Q: What does r2SCAN+U give for kotoite-type nickel orthoborate?
A: The mean Bader basin volume V_Bader of Ni is 9.0 Å^3, the mean Bader basin volume V_Bader of B is 1.4 Å^3 and the mean Bader basin volume V_Bader of O is 11.8 Å^3.

Task: estimate the DFT-r2SCAN result for YNiRu2B (P4/mmm) (remark: metallic, and in good metals electrons carry most of the heat).
Answer: B/G 1.93, longitudinal sound velocity 6.10 km s⁻¹, transverse speed of sound 3.38 km s⁻¹, average elastic wave velocity vm 3.76 km s⁻¹, Debye characteristic temperature 466 K and minimum lattice contribution to the thermal conductivity 1.2 W m-1 K-1

Task: estimate the r2SCAN+rVV10 result for InCdAgSe3 (Cm, #8).
Answer: hydrostatic pressure coefficient of the energy gap 28.9 meV/GPa, calculated volumetric deformation potential of the energy gap -1.55 eV, calculated slope of the minimum direct gap vs. ln(V/V0) -1.42 eV and bulk modulus (K) 53.5 GPa

Task: estimate the DFT-r2SCAN result for Ca4Au3Ge (I4/mmm).
Answer: absorption cross section per unit volume of a small sphere in water from 400 to 700 nm 38 μm²/μm³ and absorption cross section per unit volume of a small sphere in water from 700 to 1350 nm 3.6 μm²/μm³

Q: What does DFT-HSE06 give for CsC10 (Im-3, #204)?
A: The calculated electronic band gap is 0.9 eV.

Task: estimate the DFT-r2SCAN result for InBi3Ba4O12 (Im-3m, #229).
Answer: real part ε1 of the complex permittivity for 633 nm light 2.6 and imaginary part of the relative permittivity at 633 nm 0.32

Q: What does r2SCAN+U shifted to the HSE06 gap give for WOF3 (P212121, #19)?
A: The calculated absorption onset relative to the band gap is 0.86 eV, the lowest photon energy with direct absorption coefficient α_dir ≥ 10 μm⁻¹ is 2.61 eV, the absorption coefficient at 589 nm from direct transitions is 0.66 per μm and the η_max of an ideal 0.5 μm thick solar cell (direct transitions only) is 9.0 %.

Q: What does r2SCAN+rVV10 give for BaSn4Sb2 (R-3m)?
A: The Sb 5s PDOS per atom integrated over occupied states is 1.7, the centroid of the occupied Sb 5s PDOS (EF = 0) is -9.34 eV, the Sb 5p PDOS per atom integrated over occupied states is 3.8 and the centroid of the occupied Sb 5p PDOS (EF = 0) is -2.65 eV.

Task: estimate the DFT-r2SCAN result for WCoP (P-62m).
Answer: reflectance (λ = 450 nm) 47 %, reflectance (λ = 550 nm) 49 %, reflectance (λ = 633 nm) 50 % and reflectance (λ = 650 nm) 52 %

Q: What does DFT-r2SCAN give for Ni15VGe4 (P4/mmm, #123)?
A: The plasma frequency ωp is 1.83 eV, the root-mean-square Fermi velocity is 2.54 ×10⁵ m/s, the figure of merit ρ0λ is 39.6 ×10⁻¹⁶ Ω m², the minimum plasma energy ħω_p is 1.34 eV, the maximum plasma energy ħω_p is 2.02 eV and the ρλ along the most favorable axis is 31.4 ×10⁻¹⁶ Ω m².

Q: What does r2SCAN+rVV10 give for BiAlSr (Pnma, #62)?
A: The modulus of rigidity (G) is 18.7 GPa, the E-modulus is 48.0 GPa, the Poisson's ratio ν is 0.28, the mass per unit volume is 5.64 g/cc, the bulk modulus (K) is 36.6 GPa and the universal anisotropy is 0.62.

Task: estimate the DFT-r2SCAN result for In2RhCa8 (C2/m, #12).
Answer: mean Bader charge on calcium atoms 1.18 e, mean Bader charge on rhodium atoms -3.57 e and mean Bader charge on indium atoms -2.95 e

Task: estimate the r2SCAN+rVV10 result for BiRbFr2Br6 (P21/c, #14).
Answer: mean Bader charge on francium atoms 0.87 e, mean Bader charge on rubidium atoms 0.84 e, mean Bader charge on bismuth atoms 1.55 e and mean Bader charge on bromine atoms -0.69 e

Q: What does DFT-r2SCAN give for Fe2HfSc (P4/mmm, #123)?
A: The formation energy per atom is 0.0 eV per atom.

Task: estimate the DFT-r2SCAN result for Sn2InPd2RhY3 (Amm2, #38).
Answer: bulk modulus K 104 GPa

Q: What does DFT-r2SCAN give for IrZrP (P21/m, #11)?
A: The bare conduction-electron plasma energy Ep is 2.23 eV, the unscreened plasma energy (minimum over polarisation directions) is 1.53 eV, the position of the lowest plasmon resonance is 21.70 eV, the solar energy absorption of an opaque layer is 49 %, the visible light transmittance of a 10 nm film is 18 % and the width of the energy range where the principal components of Re ε differ in sign is 0.00 eV.